Relaxed structures from a DFT study of interstitial Mn in ScAl7N8 (Cm)

They can include metastable forms and reference structures, such as a clean host or a free molecule. Learned potentials proposed many of the starting structures, and made any amorphous part.

A periodic cell (Al28MnN32Sc4, net moment 1 μB), relaxed in HSE06 with forces of up to 0.14 eV/Å left:
65
Lattice="-5.0116 6.3218 5.4805 5.0116 6.3218 -5.4805 -5.0257 6.3218 -5.484" pbc="T T T"
Al 0.047 11.077 -8.211
N -0.65 9.51 -7.353
Al -2.431 12.682 -7.298
N -0.529 12.662 -7.311
Al -2.604 9.548 -7.2
Sc -5.003 6.338 -5.484
N -2.928 6.343 -5.482
Al -0.021 6.361 -5.459
N 1.924 6.398 -5.486
Sc 0.007 9.493 -5.48
N 2.079 9.485 -5.48
Sc -4.962 12.579 -5.528
Al -0.044 12.623 -5.457
N -2.889 12.651 -5.467
Al -4.959 15.786 -5.464
N -3.034 15.813 -5.464
Al -5.037 9.481 -5.426
N -3.093 9.5 -5.398
N -5.606 14.146 -4.583
N -0.598 7.842 -4.478
Al -2.473 7.903 -4.512
Al 2.545 7.94 -4.521
N -5.617 7.989 -4.479
N -5.619 10.971 -4.478
Al -2.462 11.086 -4.498
N -0.593 11.14 -4.466
Al -2.456 14.225 -4.535
N -5.632 17.383 -4.515
Mn -6.495 15.755 -3.702
Al -4.964 14.225 -2.756
N -3.072 4.73 -2.742
Al -0.007 4.788 -2.736
N 1.885 4.836 -2.672
Al -4.994 7.94 -2.726
N -3.087 7.937 -2.703
Al 0.019 7.897 -2.72
N 1.933 7.917 -2.71
Al -4.993 11.057 -2.726
N -3.079 11.061 -2.694
Al 0.035 11.1 -2.716
N -3.071 14.254 -2.731
Al -2.528 6.322 -1.856
N -0.663 6.338 -1.945
N -5.637 9.497 -1.909
N -0.618 12.675 -1.932
Al -2.44 3.169 -1.824
N -0.513 3.175 -1.818
Al -7.522 9.505 -1.836
Al -2.41 9.497 -1.8
N -0.507 9.501 -1.817
Al -7.436 12.67 -1.829
N -5.535 12.656 -1.825
Al -2.506 12.668 -1.842
N -3.12 6.23 -0.031
Sc -4.965 9.491 0.005
N -2.881 9.482 0.057
Al -2.531 7.728 0.847
Al -7.475 11.086 0.931
Al -2.552 11.21 0.937
Al -2.465 4.713 0.953
N -5.573 7.833 0.981
N -5.582 11.157 0.968
Al -4.966 7.905 2.743
N -3.032 7.92 2.741
N -3.068 4.778 2.767

A periodic cell (Al28MnN32Sc4, charge -3, net moment 2 μB), relaxed in HSE06 with forces of up to 0.10 eV/Å left:
65
Lattice="-5.0116 6.3218 5.4805 5.0116 6.3218 -5.4805 -5.0257 6.3218 -5.484" pbc="T T T"
Al 0.062 11.095 -8.332
Al -2.288 9.438 -7.568
N -0.449 9.489 -7.627
Al -2.456 12.631 -7.31
N -0.547 12.605 -7.321
Al -2.556 15.808 -7.271
Mn -4.257 9.573 -6.276
N -2.32 9.419 -5.675
Al -0.003 6.322 -5.451
Sc -4.981 6.636 -5.494
Sc -0.207 9.479 -5.548
Sc -4.985 12.274 -5.475
N -2.876 12.638 -5.488
Al -0.085 12.636 -5.489
Al -4.994 15.801 -5.457
N 2.09 9.507 -5.446
N -3.042 15.8 -5.43
Al -2.427 7.895 -4.605
Al -2.612 10.97 -4.603
N -5.538 14.225 -4.613
Al -2.474 14.188 -4.55
N -5.547 17.392 -4.614
N -0.471 7.791 -4.426
Al 2.244 7.839 -4.442
N -0.491 11.157 -4.444
N -5.992 7.872 -4.219
N -6.165 11.322 -4.079
N -3.072 4.756 -2.763
Al 0.022 4.797 -2.752
N 1.996 4.771 -2.814
N -3.101 7.919 -2.768
Al -4.948 14.193 -2.846
Al -5.023 7.921 -2.682
Al -4.993 11.081 -2.69
N -3.057 11.064 -2.683
N -3.074 14.213 -2.748
Al -0.044 7.88 -2.629
N 1.821 7.893 -2.59
Al -0.101 11.08 -2.634
N -0.599 3.125 -2.182
Al -2.447 3.166 -1.871
Al -2.541 6.32 -1.856
N -0.685 6.315 -1.906
N -5.65 9.499 -1.861
Al -7.428 12.614 -1.851
N -0.663 12.684 -1.902
Al -2.487 9.476 -1.825
N -0.61 9.47 -1.787
N -5.514 12.701 -1.777
Al -2.518 12.665 -1.834
N -3.185 6.369 -0.071
N -2.933 9.472 0.007
N -7.9 12.633 -0.014
N -3.105 12.62 -0.015
Sc -5.002 9.477 0.072
Al -0.809 3.318 0.702
Al -2.387 7.838 0.842
N -5.615 7.784 0.944
Al -7.476 11.083 0.923
Al -2.4 11.087 0.867
N -5.601 11.176 0.96
Al -2.9 4.866 1.058
N -2.992 7.815 2.634
Al -4.946 7.841 2.687
N -3.262 4.734 2.933

A periodic cell (Al28MnN32Sc4, charge +3, net moment 4 μB), relaxed in HSE06 with forces of up to 0.12 eV/Å left:
65
Lattice="-5.0116 6.3218 5.4805 5.0116 6.3218 -5.4805 -5.0257 6.3218 -5.484" pbc="T T T"
Al 0.155 11.141 -8.183
N -0.606 9.479 -7.536
Al -2.428 12.649 -7.289
N -0.522 12.634 -7.298
Al -3.047 9.479 -7.134
Sc -4.999 6.325 -5.465
N -2.938 6.331 -5.461
Al -0.023 6.372 -5.461
N 1.926 6.435 -5.517
Sc -0.032 9.479 -5.535
N 2.061 9.478 -5.5
Sc -4.999 12.632 -5.465
N -2.937 12.626 -5.461
Al -0.023 12.585 -5.461
Al -4.881 15.8 -5.537
N -2.992 15.8 -5.463
Al -5.064 9.479 -5.331
N -3.11 9.479 -5.329
Al -2.415 14.2 -4.556
Al -2.469 7.886 -4.47
N -0.592 7.854 -4.487
N -5.618 7.955 -4.456
Al 2.54 7.951 -4.52
N -5.618 11.002 -4.456
Al -2.469 11.071 -4.47
N -0.592 11.103 -4.487
N -5.639 14.313 -4.461
N -5.639 17.288 -4.461
Mn -6.613 15.8 -3.606
N -2.993 4.719 -2.74
N 1.946 4.734 -2.735
Al -0.001 4.798 -2.739
Al -4.978 7.922 -2.7
N -3.066 7.916 -2.655
Al 0.052 7.89 -2.735
N 1.953 7.879 -2.712
Al -4.978 11.035 -2.7
N -3.066 11.041 -2.655
Al 0.052 11.067 -2.735
Al -4.856 14.138 -2.703
N -2.993 14.238 -2.74
N -0.594 6.335 -1.905
Al -7.495 9.479 -1.852
N -5.615 9.479 -1.902
N -0.594 12.623 -1.905
Al -2.378 3.157 -1.813
N -0.389 3.157 -1.784
Al -2.47 6.312 -1.847
Al -2.387 9.479 -1.791
N -0.493 9.479 -1.81
Al -7.439 12.63 -1.808
N -5.533 12.645 -1.817
Al -2.47 12.645 -1.847
N -3.085 6.2 -0.037
Sc -4.984 9.479 0.01
N -2.848 9.479 0.165
Al -2.639 7.678 0.872
Al -7.427 11.079 0.924
Al -2.639 11.279 0.873
Al -2.472 4.684 0.961
N -5.538 7.796 0.971
N -5.538 11.161 0.971
Al -5.013 7.838 2.741
N -3.066 7.901 2.746
N -3.059 4.756 2.768

A periodic cell (Al28MnN32Sc4, charge -1, net moment 4 μB), relaxed in HSE06:
65
Lattice="-5.0116 6.3218 5.4805 5.0116 6.3218 -5.4805 -5.0257 6.3218 -5.484" pbc="T T T"
Al 0.037 11.108 -8.312
Al -2.275 9.482 -7.555
N -0.443 9.486 -7.565
Al 2.407 9.485 -7.385
Al -2.444 12.625 -7.296
N -0.54 12.634 -7.296
Al -2.547 15.807 -7.278
Mn -4.163 9.486 -6.249
N -2.872 6.315 -5.466
Sc -4.976 6.554 -5.504
N -2.392 9.481 -5.536
Sc -0.187 9.485 -5.515
Sc -4.974 12.414 -5.502
N -2.869 12.658 -5.467
Al -4.997 15.807 -5.47
N 2.046 9.487 -5.447
N -3.048 15.807 -5.442
Al -2.372 7.869 -4.561
Al -2.378 11.098 -4.565
N -5.555 14.244 -4.598
N -5.557 17.37 -4.597
Al -2.465 14.221 -4.541
N -0.448 7.769 -4.442
Al 2.222 7.772 -4.434
N -0.45 11.201 -4.444
N -5.964 7.882 -4.307
N -5.975 11.1 -4.3
N -3.103 4.766 -2.759
N 2.015 4.773 -2.825
N -3.126 7.923 -2.791
N -3.128 11.047 -2.792
Al -4.975 14.184 -2.832
N -3.104 14.205 -2.759
Al 0.037 4.781 -2.677
Al -5.056 7.921 -2.71
Al -5.057 11.051 -2.708
Al -0.028 7.879 -2.641
N 1.84 7.878 -2.593
Al -0.032 11.091 -2.642
N -0.715 3.165 -1.851
Al -2.556 6.333 -1.859
N -0.692 6.325 -1.9
N -5.661 9.486 -1.878
Al -2.49 9.485 -1.872
Al -2.557 12.637 -1.86
N -0.693 12.645 -1.901
N -0.593 9.485 -1.824
Al -7.455 12.667 -1.815
N -5.55 12.66 -1.812
Al -5.042 6.379 0.027
N -3.134 6.381 -0.042
Sc -4.992 9.485 0.046
N -2.93 9.485 -0.039
Al -5.038 12.593 0.028
N -3.13 12.591 -0.04
Al -1.046 3.172 0.329
Al -2.406 7.894 0.846
Al -2.408 11.075 0.849
Al -7.477 11.072 0.939
Al -2.798 4.881 1.049
N -5.598 7.847 1.031
N -5.598 11.124 1.03
N -2.992 7.872 2.651
Al -4.971 7.867 2.807
N -3.176 4.77 2.89

A periodic cell (Al28MnN32Sc4, charge -1, net moment 2 μB), relaxed in HSE06 with forces of up to 0.19 eV/Å left:
65
Lattice="-5.0116 6.3218 5.4805 5.0116 6.3218 -5.4805 -5.0257 6.3218 -5.484" pbc="T T T"
Al 0.054 11.114 -8.314
Al -2.223 9.486 -7.578
N -0.41 9.486 -7.568
Al 2.422 9.486 -7.386
Al -2.453 12.631 -7.294
N -0.544 12.619 -7.286
Al -2.553 15.808 -7.273
Mn -4.105 9.482 -6.358
N -2.377 9.484 -5.564
N -2.894 6.327 -5.47
Al -0.024 6.293 -5.453
Sc -4.988 6.581 -5.493
Sc -0.162 9.485 -5.508
N 2.081 9.486 -5.46
Sc -4.988 12.39 -5.492
N -2.893 12.643 -5.47
Al -5.013 15.807 -5.459
N -3.062 15.807 -5.434
Al -2.393 7.887 -4.564
Al -2.395 11.082 -4.566
N -5.573 14.239 -4.584
Al -2.479 14.21 -4.553
N -5.574 17.375 -4.584
N -0.462 7.783 -4.438
Al 2.248 7.798 -4.432
N -0.463 11.187 -4.44
N -5.966 7.879 -4.268
N -5.968 11.094 -4.267
N -3.091 4.772 -2.761
N 1.984 4.764 -2.796
N -3.13 7.925 -2.778
N -3.13 11.045 -2.778
Al -4.958 14.179 -2.833
N -3.091 14.199 -2.761
Al -0.002 4.789 -2.718
Al -5.06 7.919 -2.686
Al -5.061 11.052 -2.686
Al -0.033 7.883 -2.636
N 1.833 7.884 -2.592
Al -0.033 11.088 -2.637
N -0.699 3.164 -1.938
Al -2.551 6.336 -1.854
N -0.687 6.32 -1.899
N -5.663 9.486 -1.855
Al -2.492 9.485 -1.859
Al -2.552 12.635 -1.855
N -0.688 12.65 -1.9
N -0.6 9.485 -1.812
Al -7.465 12.663 -1.812
N -5.556 12.675 -1.804
Al -5.037 6.356 0.027
N -3.129 6.368 -0.031
N -2.936 9.486 -0.022
N -3.128 12.603 -0.031
Sc -4.998 9.485 0.056
Al -0.927 3.165 0.311
Al -2.424 7.887 0.864
Al -7.491 11.083 0.928
Al -2.423 11.083 0.864
Al -2.766 4.852 1.048
N -5.613 7.826 1
N -5.612 11.145 1
N -3.027 7.886 2.685
Al -5.014 7.86 2.762
N -3.179 4.766 2.89

A periodic cell (Al28MnN32Sc4, charge -2, net moment 3 μB), relaxed in HSE06 with forces of up to 0.16 eV/Å left:
65
Lattice="-5.0116 6.3218 5.4805 5.0116 6.3218 -5.4805 -5.0257 6.3218 -5.484" pbc="T T T"
Al 0.055 11.083 -8.316
N -0.485 9.492 -7.586
Al -2.335 9.417 -7.504
N -0.555 12.626 -7.362
Al -2.453 12.613 -7.311
Al -2.553 15.805 -7.278
Mn -4.337 9.552 -6.181
N -2.383 9.381 -5.585
N -2.908 6.331 -5.485
Sc -4.988 6.508 -5.513
Sc -0.197 9.468 -5.532
Sc -5.006 12.317 -5.46
N -2.872 12.628 -5.49
Al -0.091 12.668 -5.522
Al -4.983 15.785 -5.471
Al 0.043 6.306 -5.446
N 2.102 9.523 -5.423
N -3.034 15.793 -5.436
Al -2.66 10.971 -4.587
N -5.533 14.235 -4.603
N -5.554 17.364 -4.606
Al -2.333 7.839 -4.55
Al 2.338 7.829 -4.471
N -0.381 11.167 -4.465
Al -2.479 14.187 -4.545
N -0.437 7.769 -4.424
N -5.835 7.971 -4.365
N -6.258 11.434 -4.059
N -3.075 4.749 -2.762
N 1.987 4.742 -2.794
Al 0.027 4.769 -2.76
N -3.095 7.918 -2.786
Al -4.959 14.206 -2.828
Al -5.01 7.929 -2.727
Al -5.001 11.108 -2.722
N -3.048 11.058 -2.685
N -3.083 14.219 -2.739
Al 0.006 7.86 -2.637
N 1.886 7.875 -2.635
Al -0.106 11.066 -2.632
N -0.603 3.118 -2.136
Al -2.452 3.165 -1.872
Al -2.534 6.32 -1.86
N -0.662 6.298 -1.908
N -5.652 9.506 -1.925
Al -7.413 12.603 -1.86
N -0.666 12.678 -1.918
N -0.598 9.443 -1.801
Al -2.477 9.465 -1.829
N -5.497 12.704 -1.758
Al -2.519 12.662 -1.84
N -3.2 6.413 -0.099
Sc -5.009 9.474 0.02
N -2.939 9.468 -0.002
N -3.058 12.613 -0.001
Al -0.993 3.46 0.698
Al -2.389 7.844 0.85
N -5.623 7.805 0.939
Al -7.472 11.078 0.921
Al -2.41 11.051 0.882
N -5.594 11.158 0.951
Al -3.026 4.93 1.079
N -2.995 7.809 2.645
Al -4.945 7.842 2.679
N -3.277 4.729 2.976

A periodic cell (Al28MnN32Sc4, net moment 3 μB), relaxed in HSE06:
65
Lattice="-5.0116 6.3218 5.4805 5.0116 6.3218 -5.4805 -5.0257 6.3218 -5.484" pbc="T T T"
Al 0.031 11.047 -8.202
Al -2.593 9.542 -7.357
N -0.624 9.503 -7.411
N -0.531 12.64 -7.298
Al -2.441 12.653 -7.302
Al -2.518 15.795 -7.328
Mn -1.293 7.861 -6.388
Sc -5.016 6.329 -5.489
N 2.019 6.331 -5.462
N -2.951 6.354 -5.501
Al -5.013 9.478 -5.462
N -3.076 9.501 -5.45
N 2.162 9.474 -5.495
Sc -5.018 12.643 -5.473
N -2.959 12.657 -5.487
Al -4.977 15.83 -5.457
N -3.025 15.828 -5.471
Al 0.107 6.326 -5.404
Sc 0.11 9.541 -5.426
Al -2.45 14.222 -4.566
Al 2.584 7.918 -4.524
N -5.574 7.98 -4.481
N -5.587 10.967 -4.508
Al -2.469 11.083 -4.546
N -0.605 11.191 -4.49
N -5.597 14.334 -4.533
N -5.585 17.312 -4.488
Al -2.526 7.929 -4.407
N -0.607 7.863 -4.399
Al -4.967 11.014 -2.755
N -3.044 14.243 -2.754
Al -4.925 14.253 -2.819
N -3.064 4.736 -2.73
Al 0.019 4.782 -2.733
N 1.926 4.793 -2.742
Al -5.008 7.914 -2.709
Al 0.034 7.897 -2.698
N 1.949 7.887 -2.718
N -3.059 11.041 -2.726
Al -0.01 11.079 -2.742
N -3.109 7.921 -2.644
N -0.624 6.326 -1.907
N -5.651 9.478 -1.935
Al -7.535 12.552 -1.928
N -5.529 12.569 -1.922
Al -2.506 12.645 -1.854
N -0.618 12.654 -1.935
Al -2.412 3.164 -1.844
N -0.498 3.165 -1.845
Al -2.506 6.315 -1.817
Al -2.429 9.497 -1.799
N -0.521 9.499 -1.799
Al -4.985 6.332 0.029
N -3.026 6.313 0.025
Sc -5.015 9.511 -0.01
N -2.95 9.504 0.011
Al -2.427 4.722 0.93
Al -2.458 7.926 0.928
Al -7.469 11.107 0.934
Al -2.436 11.058 0.946
N -5.589 7.838 0.957
N -5.588 11.174 0.989
N -3.114 4.696 2.711
Al -4.992 7.887 2.72
N -3.095 7.884 2.711

A periodic cell (Al28MnN32Sc4, charge +4, net moment 3 μB), relaxed in DD-RSH-CAM with forces of up to 0.15 eV/Å left:
65
Lattice="-5.0116 6.3218 5.4805 5.0116 6.3218 -5.4805 -5.0257 6.3218 -5.484" pbc="T T T"
Al 0.084 11.064 -8.184
N -0.728 9.417 -7.531
Al -2.456 12.64 -7.302
N -0.561 12.593 -7.34
Al -2.736 9.492 -7.094
Al -4.757 15.789 -5.565
N 1.942 6.39 -5.5
Sc -0.031 9.439 -5.508
N 2.042 9.458 -5.487
Al -0.099 12.47 -5.524
N -2.928 12.625 -5.451
N -2.855 15.792 -5.474
Al -0.011 6.364 -5.449
Al -5.045 9.463 -5.374
Sc -5.045 12.666 -5.442
Sc -5.037 18.885 -5.429
N -3.1 9.46 -5.335
N -0.609 7.827 -4.481
N -5.605 7.925 -4.492
Al -2.488 7.859 -4.471
Al 2.551 7.927 -4.529
N -5.61 10.993 -4.485
Al -2.496 11.045 -4.454
N -0.628 11.059 -4.479
Al -2.381 14.166 -4.534
N -5.719 17.114 -4.453
N -5.415 14.427 -4.417
N -3.061 4.696 -2.741
N 1.964 4.679 -2.729
Al 0.014 4.753 -2.694
Al -4.973 7.893 -2.732
N -3.069 7.886 -2.658
Al 0.038 7.859 -2.733
N 1.94 7.86 -2.727
Al -4.966 11.02 -2.733
Al 0.053 11.052 -2.74
Al -4.798 14.124 -2.654
N -2.94 14.21 -2.718
N -3.059 11.013 -2.639
N -5.618 9.458 -1.972
N -0.603 6.305 -1.886
Al -7.484 9.465 -1.909
N -0.571 12.607 -1.883
Al -2.394 3.157 -1.796
N -0.477 3.156 -1.781
Al -2.496 6.287 -1.832
Al -2.39 9.435 -1.779
N -0.478 9.46 -1.792
Al -7.424 12.609 -1.821
N -5.516 12.625 -1.815
Al -2.453 12.606 -1.824
N -3.143 6.171 -0.044
Sc -5.148 9.541 -0.045
N -7.98 12.63 0.005
N -2.944 9.416 0.164
Al -2.471 4.687 0.946
Al -3.343 7.692 0.879
Al -2.708 11.215 0.896
N -5.361 7.753 0.978
Al -7.417 11.102 0.956
N -5.533 11.186 1.013
Mn -1.62 9.27 1.737
N -3.013 7.945 2.725
N -3.061 4.751 2.752
Al -5.041 7.873 2.854

A periodic cell (Al28MnN32Sc4, charge +1), relaxed in DD-RSH-CAM with forces of up to 0.13 eV/Å left:
65
Lattice="-5.0116 6.3218 5.4805 5.0116 6.3218 -5.4805 -5.0257 6.3218 -5.484" pbc="T T T"
Al 0.041 11.087 -8.193
N -0.646 9.492 -7.376
Al -2.432 12.652 -7.311
N -0.531 12.66 -7.303
Al -2.611 9.494 -7.117
Sc -5.001 6.327 -5.475
N -2.936 6.334 -5.479
Al -0.019 6.36 -5.456
N 1.932 6.424 -5.51
Sc 0.017 9.493 -5.474
N 2.085 9.494 -5.486
Al -0.02 12.627 -5.457
Sc -5.001 12.661 -5.474
N -2.936 12.652 -5.479
Al -4.958 15.816 -5.498
N -3.024 15.816 -5.472
Al -5.038 9.493 -5.412
N -3.093 9.493 -5.353
N -0.595 7.843 -4.484
Al -2.469 7.888 -4.494
N -5.606 7.982 -4.483
Al 2.556 7.951 -4.526
N -5.605 11.005 -4.483
Al -2.469 11.099 -4.494
N -0.595 11.144 -4.483
Al -2.449 14.223 -4.542
N -5.63 14.315 -4.506
N -5.629 17.316 -4.505
N -3.074 4.728 -2.74
N 1.975 4.743 -2.734
Al 0.043 4.767 -2.732
Al -4.988 7.936 -2.723
N -3.078 7.919 -2.694
Al 0.032 7.886 -2.73
N 1.94 7.894 -2.721
Al -4.987 11.052 -2.723
N -3.076 11.066 -2.693
Al 0.033 11.101 -2.73
Al -4.97 14.22 -2.715
N -3.073 14.259 -2.739
Al -2.499 6.31 -1.86
N -0.609 6.32 -1.918
Al -7.522 9.493 -1.853
N -5.638 9.494 -1.922
Al -2.499 12.676 -1.861
N -0.609 12.667 -1.919
Al -2.419 3.172 -1.829
N -0.493 3.171 -1.812
Al -2.416 9.492 -1.815
N -0.51 9.493 -1.83
N -5.541 12.649 -1.821
Al -7.442 12.657 -1.829
N -3.08 6.24 -0.029
Sc -4.997 9.493 0
N -2.918 9.494 0.032
Al -2.555 7.755 0.845
Al -2.553 11.232 0.845
Al -7.458 11.085 0.939
Al -2.455 4.714 0.955
N -5.57 7.823 0.984
N -5.568 11.163 0.984
Mn -1.721 9.494 1.85
Al -4.968 7.898 2.748
N -3.035 7.921 2.746
N -3.071 4.772 2.76

A periodic cell (Al28MnN32Sc4, charge -2, net moment 1 μB), relaxed in DD-RSH-CAM with forces of up to 0.10 eV/Å left:
65
Lattice="-5.0116 6.3218 5.4805 5.0116 6.3218 -5.4805 -5.0257 6.3218 -5.484" pbc="T T T"
Al 0.064 11.101 -8.325
Al -2.233 9.47 -7.561
N -0.414 9.483 -7.595
Al -2.445 12.632 -7.304
N -0.537 12.605 -7.305
Al -2.555 15.813 -7.27
Mn -4.209 9.571 -6.346
N -2.362 9.448 -5.63
N -2.903 6.327 -5.471
Al -0.011 6.314 -5.452
Sc -4.998 6.594 -5.494
Sc -0.183 9.486 -5.531
N 2.104 9.49 -5.456
Sc -4.96 12.3 -5.496
Al -0.058 12.65 -5.471
N -2.859 12.654 -5.492
Al -5.004 15.792 -5.457
N -3.046 15.808 -5.428
Al -2.398 7.891 -4.58
Al -2.487 11.043 -4.584
N -5.563 14.222 -4.596
Al -2.467 14.197 -4.557
N -5.561 17.37 -4.597
N -0.462 7.797 -4.436
Al 2.249 7.807 -4.43
N -0.495 11.17 -4.438
N -5.974 7.871 -4.231
N -6.05 11.162 -4.164
N -3.081 4.768 -2.76
N 2.002 4.758 -2.8
N -3.123 7.932 -2.775
Al -4.952 14.181 -2.845
N -3.088 14.196 -2.762
Al -0.01 4.816 -2.724
Al -5.043 7.918 -2.67
N -3.099 11.05 -2.719
Al -5.03 11.061 -2.673
Al -0.04 7.887 -2.634
N 1.826 7.891 -2.596
Al -0.066 11.086 -2.638
N -0.658 3.134 -2.134
Al -2.511 3.159 -1.911
N -0.704 6.346 -1.912
N -0.684 12.66 -1.906
Al -2.549 6.337 -1.85
N -5.657 9.485 -1.843
Al -2.487 9.483 -1.835
N -0.602 9.483 -1.802
Al -2.538 12.642 -1.846
Al -7.455 12.653 -1.814
N -5.544 12.688 -1.789
N -3.157 6.365 -0.034
N -2.934 9.478 -0.003
N -3.114 12.612 -0.018
Sc -4.998 9.488 0.079
Al -0.919 3.218 0.503
Al -2.408 7.869 0.861
Al -7.478 11.092 0.93
Al -2.411 11.079 0.871
N -5.609 7.797 0.959
N -5.606 11.176 0.977
Al -2.811 4.865 1.06
Al -4.994 7.838 2.711
N -3.015 7.874 2.68
N -3.219 4.766 2.908

A periodic cell (Al28MnN32Sc4, charge -3, net moment 2 μB), relaxed in DD-RSH-CAM:
65
Lattice="-5.0116 6.3218 5.4805 5.0116 6.3218 -5.4805 -5.0257 6.3218 -5.484" pbc="T T T"
Al 0.068 11.089 -8.334
Al -2.257 9.437 -7.563
N -0.431 9.486 -7.622
Al -2.459 12.617 -7.3
N -0.549 12.593 -7.319
Al -2.56 15.804 -7.262
Mn -4.274 9.579 -6.282
N -2.309 9.428 -5.675
Sc -0.175 9.477 -5.551
Al 0.005 6.337 -5.453
Sc -4.994 6.625 -5.498
Sc -5.008 12.274 -5.479
N -2.885 12.64 -5.485
Al -0.069 12.625 -5.499
Al -4.993 15.797 -5.456
N 2.097 9.503 -5.431
N -3.035 15.799 -5.421
Al -2.409 7.894 -4.608
Al -2.587 10.987 -4.606
N -5.546 14.233 -4.606
N -5.55 17.382 -4.611
Al -2.469 14.182 -4.548
N -0.466 7.803 -4.429
Al 2.26 7.826 -4.433
N -0.464 11.15 -4.446
N -5.983 7.873 -4.21
N -6.181 11.333 -4.045
N 2.001 4.745 -2.805
N -3.071 4.758 -2.759
Al 0.013 4.808 -2.761
N -3.114 7.924 -2.775
Al -4.939 14.194 -2.847
Al -5.033 7.917 -2.669
Al -5 11.087 -2.68
N -3.061 11.059 -2.687
N -3.073 14.21 -2.746
Al -0.042 7.883 -2.634
N 1.823 7.883 -2.589
Al -0.1 11.076 -2.631
N -0.601 3.121 -2.305
Al -2.412 3.166 -1.881
Al -2.543 6.326 -1.86
N -0.695 6.33 -1.918
N -5.652 9.497 -1.853
N -0.672 12.679 -1.911
Al -2.49 9.475 -1.823
N -0.614 9.468 -1.788
Al -7.426 12.612 -1.847
N -5.511 12.715 -1.77
Al -2.523 12.66 -1.835
N -3.174 6.373 -0.067
N -2.948 9.472 0.004
N -7.905 12.639 -0.009
N -3.099 12.619 -0.008
Sc -5.018 9.481 0.093
Al -0.885 3.329 0.716
N -5.616 7.759 0.918
Al -2.391 7.848 0.851
Al -7.469 11.093 0.926
Al -2.403 11.075 0.872
N -5.598 11.202 0.946
Al -2.91 4.878 1.074
N -2.998 7.828 2.649
Al -4.96 7.822 2.658
N -3.269 4.731 2.948

A periodic cell (Al28MnN32Sc4, net moment 1 μB), relaxed in DD-RSH-CAM with forces of up to 0.14 eV/Å left:
65
Lattice="-5.0116 6.3218 5.4805 5.0116 6.3218 -5.4805 -5.0257 6.3218 -5.484" pbc="T T T"
Al 0.064 11.055 -8.226
N -0.678 9.518 -7.333
N -0.531 12.648 -7.316
Al -2.431 12.665 -7.307
Al -2.617 9.528 -7.17
N -2.92 6.346 -5.479
Sc -4.999 6.358 -5.492
Al -0.027 6.371 -5.465
N 1.911 6.419 -5.502
Sc 0.005 9.493 -5.467
N 2.078 9.489 -5.485
Sc -4.967 12.572 -5.529
N -2.893 12.644 -5.471
Al -0.043 12.614 -5.462
N -3.012 15.815 -5.468
Al -5.042 9.486 -5.419
N -3.104 9.496 -5.379
Al -4.94 15.792 -5.423
N -5.638 14.137 -4.581
N -0.601 7.843 -4.468
Al -2.473 7.901 -4.498
Al 2.546 7.946 -4.526
N -5.618 7.996 -4.478
N -5.621 10.973 -4.475
Al -2.463 11.084 -4.49
N -0.597 11.14 -4.458
Al -2.444 14.222 -4.545
N -5.657 17.418 -4.519
Mn -6.53 15.782 -3.69
Al -4.947 14.259 -2.772
N -3.058 4.728 -2.748
Al 0.008 4.784 -2.739
N 1.91 4.802 -2.701
Al -4.994 7.933 -2.725
N -3.085 7.931 -2.692
Al 0.023 7.894 -2.711
N 1.937 7.908 -2.715
Al -4.995 11.061 -2.724
N -3.08 11.065 -2.687
Al 0.035 11.096 -2.708
N -3.054 14.255 -2.742
Al -2.522 6.313 -1.859
N -0.652 6.328 -1.944
N -5.635 9.496 -1.915
N -0.622 12.67 -1.931
Al -2.43 3.169 -1.829
N -0.506 3.172 -1.819
Al -7.521 9.498 -1.84
Al -2.408 9.497 -1.797
N -0.504 9.497 -1.795
Al -7.436 12.666 -1.831
N -5.535 12.674 -1.836
Al -2.508 12.675 -1.85
N -3.121 6.227 -0.034
Sc -4.978 9.491 0.001
N -2.891 9.485 0.058
Al -2.54 7.723 0.848
Al -7.461 11.088 0.928
Al -2.555 11.238 0.899
Al -2.465 4.713 0.951
N -5.564 7.824 0.978
N -5.571 11.163 0.968
Al -4.972 7.896 2.742
N -3.045 7.913 2.744
N -3.068 4.771 2.765

A periodic cell (Al28MnN32Sc4, net moment 3 μB), relaxed in DD-RSH-CAM with forces of up to 0.12 eV/Å left:
65
Lattice="-5.0116 6.3218 5.4805 5.0116 6.3218 -5.4805 -5.0257 6.3218 -5.484" pbc="T T T"
Al 0.104 11.085 -8.207
N -0.675 9.528 -7.282
Al -2.423 12.658 -7.314
N -0.522 12.658 -7.311
Al -2.625 9.512 -7.162
N -2.909 6.341 -5.481
Sc -4.983 6.378 -5.505
Al -0.038 6.373 -5.467
N 1.898 6.42 -5.507
N 2.093 9.488 -5.485
Sc -4.974 12.589 -5.516
N -2.901 12.644 -5.478
Al -0.045 12.614 -5.46
N -2.99 15.808 -5.478
Al -5.051 9.488 -5.416
N -3.116 9.493 -5.378
Sc 0.021 9.493 -5.433
Al -4.917 15.799 -5.433
N -5.678 14.149 -4.579
N -0.607 7.839 -4.462
Al -2.471 7.9 -4.501
Al 2.549 7.941 -4.529
N -5.621 7.998 -4.476
N -5.623 10.978 -4.479
Al -2.467 11.083 -4.495
N -0.604 11.147 -4.455
Al -2.436 14.215 -4.545
N -5.656 17.455 -4.53
Mn -6.451 15.809 -3.67
Al -4.924 14.253 -2.76
N -3.035 4.741 -2.738
Al 0.014 4.777 -2.741
N 1.921 4.785 -2.714
Al -4.991 7.937 -2.727
N -3.082 7.924 -2.7
Al 0.025 7.893 -2.71
N 1.936 7.9 -2.72
Al -4.993 11.061 -2.731
N -3.083 11.059 -2.694
Al 0.028 11.095 -2.707
N -3.041 14.244 -2.741
Al -2.503 6.323 -1.851
N -0.634 6.324 -1.94
Al -7.517 9.493 -1.856
N -5.639 9.498 -1.934
N -0.635 12.66 -1.929
Al -2.425 3.167 -1.829
N -0.505 3.17 -1.819
Al -2.421 9.49 -1.796
N -0.508 9.496 -1.796
Al -7.437 12.661 -1.838
N -5.536 12.67 -1.837
Al -2.51 12.662 -1.849
N -3.124 6.222 -0.036
Sc -5.014 9.492 -0.009
N -2.95 9.483 0.028
Al -2.579 7.726 0.851
Al -7.456 11.088 0.93
Al -2.576 11.24 0.882
Al -2.463 4.714 0.951
N -5.566 7.818 0.98
N -5.573 11.169 0.971
Al -4.987 7.886 2.745
N -3.073 4.766 2.762
N -3.08 7.888 2.752
